{"compound": "β-trisilicon tetranitride", "system": "Ir_Si defect, charge -1, spin 1, about Cs symmetry, nucleus: Si with 4 N at 1.66 to 1.76 Å, 2.98 Å from the atom with the most spin, mean of 2 alike", "method": "HSE06", "remark": "the ground state is unsure", "Voronoi spin population of the atom [electrons]": 0.024, "l = 0 projected spin population in the atom's PAW sphere [electrons]": 0.002, "l = 1 component of the spin population in the atom's PAW sphere [electrons]": 0.003, "d-projected spin magnetization within the atom's PAW sphere [electrons]": 0.008}
{"compound": "monoclinic zirconium(IV) oxide", "space_group": "P21/c, #14", "system": "Cl_O-Hf_Zr complex, charge 0, spin 1/2, on the O site with 3 Zr at a mean 2.09 Å, about C1 symmetry, nucleus: Cl with 1 Hf at 2.42 Å, 2 Zr at 2.44 to 2.59 Å and 3 O at 2.65 to 2.70 Å, part of the defect, 2.44 Å from the atom with the most spin", "method": "r2SCAN on HSE06 geometries", "Voronoi spin population of the atom [electrons]": 0.013}
{"compound": "3C-SiC", "space_group": "F-43m", "system": "B on Si's site next to a vacancy of Si, 3C polytype, charge -1, spin 1, about Cs symmetry, nucleus: Si with 4 C at 1.85 to 1.90 Å, 3.72 Å from the atom with the most spin, mean of 4 alike", "method": "PBEsol on HSE06 geometries", "remark": "the ground state is unsure; may be spin-contaminated", "Voronoi spin population of the atom [electrons]": 0.011}
{"compound": "HfZrO4", "space_group": "Pc", "system": "Cr on Hf's site, polar orthorhombic phase, Hf and Zr in alternate (001) planes, charge 0, spin 1, about C1 symmetry, nucleus: Hf with 7 O at 2.03 to 2.40 Å, 3.48 Å from the atom with the most spin", "method": "r2SCAN on HSE06 geometries", "Voronoi spin population of the atom [electrons]": 0.001}
{"compound": "monoclinic hafnium(IV) oxide", "system": "F_O-Lu_Hf complex, charge +1, spin 1/2, on the O site with 3 Hf at a mean 2.08 Å, about C1 symmetry, nucleus: F with 2 Hf at 2.11 to 2.27 Å and 1 Lu at 2.22 Å, part of the defect, 2.8 Å from the atom with the most spin", "method": "r2SCAN on HSE06 geometries", "Voronoi spin population of the atom [electrons]": 0.000}
{"compound": "wurtzite gallium mononitride", "system": "W_i defect, charge +1, spin 1/2, about Cs symmetry, nucleus: W with 3 N at 1.81 to 2.16 Å and 4 Ga at 2.34 to 2.71 Å, part of the defect and with the most spin", "method": "PBEsol on HSE06 geometries", "Voronoi spin population of the atom [electrons]": 0.560}
{"compound": "elemental silicon-I", "system": "Sn_Si-Co_i complex, charge +1, spin 1, about C2v symmetry, nucleus: Si with 4 Si at 2.36 to 2.39 Å and 1 Co at 2.70 Å, 2.7 Å from the atom with the most spin", "method": "PBEsol on HSE06 geometries", "Voronoi spin population of the atom [electrons]": 0.003}
{"compound": "hafnium(IV) silicate", "space_group": "I41/amd, #141", "system": "La_Hf defect, charge +1, spin 1, about C1 symmetry, nucleus: Si with 4 O at 1.60 to 1.65 Å, 1.65 Å from the atom with the most spin, mean of 2 alike", "method": "r2SCAN on HSE06 geometries", "remark": "the defect's images may have set the spin's place", "Voronoi spin population of the atom [electrons]": -0.009}
{"compound": "zircon (ZrSiO4)", "system": "Va_O-Va_O complex, charge -3, spin 1/2, about C1 symmetry, nucleus: Si with 4 O at 1.59 to 1.64 Å, 3.21 Å from the atom with the most spin", "method": "r2SCAN on HSE06 geometries", "Voronoi spin population of the atom [electrons]": 0.006}
{"compound": "hexagonal lanthanum sesquioxide", "space_group": "P-3m1, #164", "system": "F_O-N_O complex, charge -1, spin 1/2, on the O site with 6 La at a mean 2.73 Å and the O site with 4 La at a mean 2.39 Å, about Cs symmetry, nucleus: F with 6 La at 2.73 to 2.87 Å and 5 O at 3.02 to 3.10 Å, part of the defect, 5.04 Å from the atom with the most spin", "method": "r2SCAN on HSE06 geometries", "remark": "this charge is never the stable one; the defect's images may have set the spin's place", "Voronoi spin population of the atom [electrons]": 0.013}
{"compound": "α-quartz SiO2", "space_group": "P3221", "system": "Ga on Si's site next to Mg on Si's site, charge 0, spin 1/2, about C1 symmetry, nucleus: Si with 4 O at 1.58 to 1.72 Å, 2.42 Å from the atom with the most spin", "method": "HSE06", "Voronoi spin population of the atom [electrons]": 0.002, "l = 0 projected spin population in the atom's PAW sphere [electrons]": -0.001, "l = 1 component of the spin population in the atom's PAW sphere [electrons]": -0.002, "d-projected spin magnetization within the atom's PAW sphere [electrons]": 0.002}
{"compound": "diamond (carbon)", "system": "Al_C-Va_C complex, charge -2, spin 1/2, about C2h symmetry, nucleus: C with 4 C at 1.52 to 1.56 Å, 1.52 Å from the atom with the most spin, mean of 4 alike", "method": "r2SCAN on HSE06 geometries", "Voronoi spin population of the atom [electrons]": 0.006}
{"compound": "rutile GeO2", "space_group": "P42/mnm", "system": "Mn on Ge's site, charge 0, spin 3/2, about D2h symmetry, nucleus: Mn with 6 O at 1.88 to 1.91 Å, part of the defect and with the most spin", "method": "PBEsol on HSE06 geometries", "Voronoi spin population of the atom [electrons]": 2.668}
{"compound": "diamond-cubic germanium", "space_group": "Fd-3m, #227", "system": "C_Ge-H_i complex, at the measured lattice, charge 0, spin 1/2, about C3v symmetry, nucleus: Ge with 1 H at 2.17 Å and 3 Ge at 2.41 to 2.42 Å, with the most spin", "method": "PBEsol on HSE06 geometries", "Voronoi spin population of the atom [electrons]": 0.324}
{"compound": "tetragonal rutile tin(IV) oxide", "system": "Nb_Sn-Va_Sn complex, charge -2, spin 1/2, about C1 symmetry, nucleus: Sn with 6 O at 2.06 to 2.07 Å, 3.56 Å from the atom with the most spin", "method": "PBEsol on HSE06 geometries", "Voronoi spin population of the atom [electrons]": -0.001}